Task: estimate the ωB97X-D3(BJ) result for gaseous Ru(C6H6)(chd) (chd: 1,3-cyclohexadiene).
Answer: dipole moment 2.07 D

Task: estimate the RPBE result for the Σ55 (9-52)[11-2] symmetric tilt grain boundary in fcc Ir (remark: the same calculation in r2SCAN missed its lab check).
Answer: grain boundary energy 1.716 J/m²

Q: What does harmonic transition-state theory on rev-vdW-DF2 give for the reaction Ru(dmpd)2* → Ru(CH3C(CH)CHC(CH2)CH3)(dmpd)* + H* on Ru(0001) precovered with 3.8 NH per nm² (1.59 nm² cell, dmpd: 2,4-dimethylpentadienyl) (remark: this method missed its lab check on clean surfaces' barriers; the barrier may be too low, as DFT didn't follow the whole path; may be too fast, as any rise to the separated fragments isn't counted)?
A: The log10 of the forward rate constant in s⁻¹ (200 °C) is 12.1, the log10 of the forward rate constant in s⁻¹ (300 °C) is 12.3 and the log10 of the forward rate constant in s⁻¹ (400 °C) is 12.4.

Task: estimate the r2SCAN result for substitutional Rh on the Cu site (RhCu) in Cu-Al compound CuAl2 (space group I4/mcm).
Answer: Bader charge of Rh -3.83 e, magnetic moment of Rh 0.0 μB, relaxation volume 3.3 Å³, shortest Rh-Cu distance 2.50 Å and shortest Rh-Al distance 2.54 Å

Q: What does rev-vdW-DF2 give for CH2 on Al/Ni-terminated NiAl(110) in the presence of preadsorbed CH3 (8.5 × 10¹⁴ cm⁻²) (0.94 nm² surface supercell) (remark: the layer rearranges into a higher form than its reference, and a lower one may exist)?
A: The net Bader charge on the adsorbate is -0.97 e, the work function change on adsorption is 0.16 eV and the highest harmonic wavenumber of the adsorbate is 2968 cm-1.

Task: estimate the r2SCAN result for a Ga atom (neighbours O at 1.84, 1.89, 2.03 and 2.09 Å; H at 1.62 Å; nearest metal Zn at 2.80 Å; 1.62 Å from the defect) at interstitial H (charge -1; as H on metal; nearest metals Ga at 1.6 Å, Zn at 2.0 Å, Ga at 2.6 Å, Zn at 3.1 Å and In at 3.2 Å) in a-InGaZnO4 (low density, 5.53 g/cc) (remark: such values missed their lab check; a learned potential made the glass; usually not the lowest form at this charge).
Answer: quadrupole coupling C_Q of ⁷¹Ga 21.9 MHz and field-gradient asymmetry η 0.88

Q: What does harmonic transition-state theory on optB88-vdW//rev-vdW-DF2 give for the reaction SiCl* + H* → HCl* + Si* on Co/Si-terminated CoSi(100) precovered with 16.2 Si per nm² (1.17 nm² cell) (remark: the same calculation in rev-vdW-DF2 missed its lab check on clean surfaces' barriers; the surface itself rearranges; the layer rearranges into a lower form than its reference; an adsorbed state may be short-lived; the barrier may be far too high, as the path may not begin at the reactant's lowest pose; the layer is metastable)?
A: The log10 of the forward rate constant in s⁻¹ (200 °C, per site at unit coverages) is -14.3, the log10 of the forward rate constant in s⁻¹ (300 °C, per site at unit coverages) is -9.5 and the log10 of the forward rate constant in s⁻¹ (400 °C, per site at unit coverages) is -6.1.

Task: estimate the rev-vdW-DF2 result for the formation of MoO2(HCl)(NH2)* from MoO2(NH3)Cl* on the Mo/N-terminated (001) surface of β-Mo2N (remark: this method puts whole depositions too far uphill; a bond is so stretched that an adsorbate may be little more than its pieces).
Answer: reaction energy (each species adsorbed separately) 1.48 eV

Task: estimate the RPBE on rescaled r2SCAN geometries result for a pair of substitutional silicon (replacing copper) and interstitial oxygen atoms in Cu (space group Fm-3m) (108-atom host supercell, defects separated by 1.67 Å, no host atom adjacent to both, 4 copper atoms next to the oxygen) (remark: not checked against measurements).
Answer: binding energy (positive if they attract) 0.758 eV

Task: estimate the ωB97M-V//ωB97X-D3(BJ) result for gaseous MnI⁻ (anion of: manganese monoiodide).
Answer: ground-state spin multiplicity 6

Q: What does rev-vdW-DF2 give for breakdown of Mo(CH2CHCH2)(CO)2 already adsorbed on molybdenum (321) into Mo(CO)2* and CH2CHCH2* (remark: this method missed its lab check; the barrier may be far too high, as the path may not begin at the reactant's lowest pose; DFT didn't follow the whole path)?
A: The activation barrier from the adsorbed reactant is 0.90 eV.

Q: What does r2SCAN+rVV10 give for the reaction O-H* + PCl3 → O-PCl2* + HCl on a-SiO2 (4.1 OH/nm²) (1.45 nm² surface unit cell) (remark: one patch of a glass that a learned potential made; the slab has a lower form)?
A: The length of the new P-O bond in the product is 1.63 Å and the length of the new H-O bond in the product is 0.96 Å.

Task: estimate the ωB97M-V without VV10//ωB97X-D3(BJ) result for gaseous SbBr2 (name: antimony dibromide).
Answer: dipole moment 2.17 D

Q: What does ωB97M-V//ωB97X-D3(BJ) give for the gas-phase dissociation ZrF(OH)⁺ → ZrF + OH⁺ (remark: not checked against measurements; a ground state's spin is unsure)?
A: The dissociation energy at 0 K is 11.80 eV.

Q: What does transition-state theory on ωB97M-V//r2SCAN+rVV10 give for the reaction OH* + EtSH → SEt* + H2O (EtSH = ethanethiol) on a-Al2O3 (7.2 OH/nm²) (surface cell area 1.11 nm², p = 10 Pa) (remark: r2SCAN+rVV10 missed its lab check on sticking probabilities; an unconfirmed saddle; one patch of a glass that a learned potential made; other bonds change too; the slab has a lower form; with estimated vibrations)?
A: The log10 of the net rate per site in s⁻¹, ignoring competing reactions (150 °C) is -9.2, the log10 of the net rate per site in s⁻¹, ignoring competing reactions (250 °C) is -6.8, the log10 of the net rate per site in s⁻¹, ignoring competing reactions (350 °C) is -5.2 and the log10 of the net rate per site in s⁻¹, ignoring competing reactions (450 °C) is -4.1.

Task: estimate the HSE06 on r2SCAN+rVV10 geometries result for a 3-layer stack of BN in Ab Bc Ab stacking (site order: bottom to top, uppercase = anion) (remark: not checked against measurements).
Answer: mean electrostatic potential at layer 2's atoms minus layer 1's (from the bottom) 127.7 mV and mean electrostatic potential at layer 3's atoms minus layer 2's (from the bottom) -127.7 mV

Q: What does HSE06 give for substitutional P on the Ga site (PGa) in α-GaN (ground-state structure at each charge state q) (remark: not checked against measurements)?
A: The lowest principal value of the elastic dipole (positive if it expands the crystal) (charge +2, Fermi level at the valence band top) is -9.6 eV, the middle principal value of the elastic dipole (positive if it expands the crystal) (charge +2, Fermi level at the valence band top) is -4.8 eV and the highest principal value of the elastic dipole (positive if it expands the crystal) (charge +2, Fermi level at the valence band top) is -4.8 eV.

Task: estimate the RPBE on rescaled rev-vdW-DF2 geometries result for Al in place of one Si atom 4.5 Å below the Mo/Si-terminated tetragonal MoSi2(110) surface (remark: the same calculation in rev-vdW-DF2 missed its lab check on pure metals).
Answer: substitution energy (Al taken from solid Al, Si returned to solid Si) 0.17 eV

Task: estimate the transition-state theory on r2SCAN+rVV10 result for the reaction [C5H7O2]* + MoCl5 → Cl* + [C5H7O2]MoCl4* at a full inhibitor layer of acetylacetone (enol) (bound by Hacac → C5H7O2* + ½ H2; 3.4 per nm²) on bare TiN(100) surface (surface cell area 1.78 nm², p = 10 Pa) (remark: not checked against measurements; each molecule is taken to wait as the bound ion; from a constrained structure, not a true saddle; the adsorbed precursor is ionized, so this holds only at about one per cell; with estimated vibrations).
Answer: log10 of the prefactor of the reaction from the adsorbed state in s⁻¹ (400 °C) 10.8 and log10 of the rate constant of the reaction from the adsorbed state in s⁻¹ (400 °C) -6.1

Q: What does DD-r2SCAN give for Hf at an interstitial site (Hf(i)) in diamond cubic Si (space group Fd-3m) (ground-state structure at each charge state q) (remark: the spin is unsure)?
A: The lowest principal value of the elastic dipole (positive if it expands the crystal) (charge +2, Fermi level at the valence band top) is 9.5 eV, the middle principal value of the elastic dipole (positive if it expands the crystal) (charge +2, Fermi level at the valence band top) is 9.5 eV and the highest principal value of the elastic dipole (positive if it expands the crystal) (charge +2, Fermi level at the valence band top) is 11.3 eV.

Task: estimate the transition-state theory on optB88-vdW//r2SCAN+rVV10 result for the reaction N-H* + Ta(NtBu)(NMe2)3 → N-Ta(NHtBu)(NMe2)3* (Ta(NtBu)(NMe2)3 = (tert-butylimido)tris(dimethylamido)tantalum) on amorphous Si3N4 film surface with NH2 and NH site densities of 4.3 and 4.3 nm⁻², respectively (surface cell area 1.16 nm², p = 10 Pa) (remark: r2SCAN+rVV10 missed its lab check on sticking probabilities; crowded by its periodic images; its edge-sharing tetrahedra may be unusually reactive; one patch of a glass that a learned potential made; the product can fall back, so it assumes a further step that takes 1 s; the slab has a lower form; with estimated vibrations).
Answer: log10 of the net rate per site in s⁻¹, ignoring competing reactions (150 °C) 1.4, log10 of the net rate per site in s⁻¹, ignoring competing reactions (250 °C) -2.1, log10 of the net rate per site in s⁻¹, ignoring competing reactions (350 °C) -4.5 and log10 of the net rate per site in s⁻¹, ignoring competing reactions (450 °C) -6.3

Q: What does r2SCAN with HSE06 band edges give for Ar at an interstitial site (Ar(i)) in anatase O2Ti (best-case growth conditions for incorporation, μ_Ar = 0 eV with the elemental standard state as zero) (remark: a lower state may be missing; not checked against measurements)?
A: The formation energy with Fermi level at valence band top (charge +1) is 4.28 eV and the formation energy with Fermi level at valence band top (charge 0) is 5.64 eV.

Q: What does HSE06 give for substitutional Co on the Hf site (CoHf) in monoclinic HfO2 (space group P2_1/c) (charge -1, spin 2, about C1 symmetry, nucleus: O with 3 Hf at 2.12 to 2.22 Å and 1 Co at 2.17 Å, 2.17 Å from the atom with the most spin)?
A: The principal ¹⁷O hyperfine value (smallest in size) is -5.65 MHz, the principal ¹⁷O hyperfine value (middle in size) is -6.63 MHz, the principal ¹⁷O hyperfine value (largest in size) is -17.2 MHz and the core-polarization part of the isotropic ¹⁷O hyperfine coupling is 2.95 MHz.

Task: estimate the r2SCAN on r2SCAN+rVV10 geometries result for Y in place of Zr paired with a vacancy of O at the 180° domain wall on (100) in polar orthorhombic (Pca21) ZrO2 (with the tetragonal pattern reversed and the polar layers in register, charge +1, defect at (0, 0, 0) and (0.25, -0.25, -0.25) of the non-polar parent's cell, 3-fold O site, one defect per 51 Å² of wall) (remark: not checked against measurements; the wall slides freely from some places; the wall is held partway through a step, so it depends on the defects' spacing; uncorrected for its images' field, which can attract the wall).
Answer: binding energy to the wall (positive if they attract) 0.906 eV

Task: estimate the r2SCAN molecular dynamics result for one impact of a neutral 4 eV Xe atom on bare Pt(111) slab (projectile launched 45° from the normal, aimed to miss one top-layer platinum atom by 1.30 Å and another by 0.93 Å, 0 K substrate, depths taken from the highest host atom, negative above it) (remark: one trajectory, not a mean).
Answer: kinetic energy of the slab (at 436.2 fs) 0.76 eV and kinetic energy of the slab (at 478.2 fs) 0.49 eV

Task: estimate the r2SCAN-D4//ωB97M-V result for the gas-phase reaction AsH2I → AsH + HI (remark: not checked against measurements; the saddle lies below the separated products; the products need a change of spin).
Answer: activation enthalpy at 298 K (one step) 198.0 kJ/mol

Task: estimate the LDA result for layered hexagonal AlN alloyed with Mg and Zr (12.5% and 12.5% of the cation sublattice, respectively), flat layers imposed (no applied stress, one SQS realization with cell contents Al36Mg6Zr6N48) (remark: not checked against measurements).
Answer: lattice constant a 3.367 Å and lattice constant c 4.225 Å

Task: estimate the RPBE result for the (11-23)[1-100] symmetric tilt grain boundary in hcp Os (remark: the same calculation in r2SCAN missed its lab check).
Answer: grain boundary energy 2.164 J/m²

Q: What does RPBE ΔSCF on r2SCAN+rVV10 geometries give for a C atom (bonded to 2 H, C and S) of intact adsorbed BuSH on clean (111) surface of rhodium (adsorbed at a surface density of 1.01 × 10¹⁴ per cm²) (remark: not checked against measurements; at best metastable, as a reacted form is lower)?
A: The core-level C 1s binding-energy shift (relative to C bonded to 2 H, C and S in gaseous BuSH, after adding the adsorbate-free surface's work function) is -1.27 eV.

Q: What does unimolecular rate theory on r2SCAN-D4//PBE0-D3(BJ) give for gaseous RuOF3 (10 Pa in a N2 background of 100 Pa) (remark: the same calculation in ωB97M-V missed its lab check on main-group rates; a ground state's spin is unsure)?
A: The log10 of an upper bound on the total one-step unimolecular decomposition rate in s⁻¹ (100 °C) is -31.1, the log10 of an upper bound on the total one-step unimolecular decomposition rate in s⁻¹ (200 °C) is -21.3, the log10 of an upper bound on the total one-step unimolecular decomposition rate in s⁻¹ (300 °C) is -15.1 and the log10 of an upper bound on the total one-step unimolecular decomposition rate in s⁻¹ (400 °C) is -10.9.

Q: What does r2SCAN on r2SCAN+rVV10 geometries give for the reaction Ge-O + H2 → Ge-H + H-O of one molecule with one Ge-O bond in GeO2 in the amorphous state (scission of a representative 1.76 Å bond, with 4 O around the attacked germanium and 2 Ge subtending 126° at the leaving oxygen) (remark: the same calculation in r2SCAN+rVV10 missed its lab check on reaction energies; a learned potential made the glass; reducing the cations instead may be far more favourable)?
A: The reaction energy (from the free gas and the empty glass, negative if favourable) is 0.55 eV.

Q: What does transition-state theory on r2SCAN+rVV10 give for the reaction [C4H10O3P]H* + Hf(MeCp)2Me(OMe) → [C4H10O3P]Hf(MeCp)2(OMe)* + CH4 (Hf(MeCp)2Me(OMe) = methoxo(methyl)bis(methylcyclopentadienyl)hafnium) at a full inhibitor layer of butylphosphonic acid (bound by BuPO3H2 → PC4H10O3* + ½ H2; 5.4 per nm²) on bare tungsten(110) (surface cell area 1.48 nm², p = 10 Pa) (remark: not checked against measurements; from a constrained structure, not a true saddle; with estimated vibrations)?
A: The Arrhenius activation energy of the reaction from the adsorbed state (250 °C) is 4.94 eV, the log10 of the prefactor of the reaction from the adsorbed state in s⁻¹ (250 °C) is 9.7, the log10 of the rate constant of the reaction from the adsorbed state in s⁻¹ (250 °C) is -37.8 and the log10 of the reaction probability per collision (250 °C) is -51.6.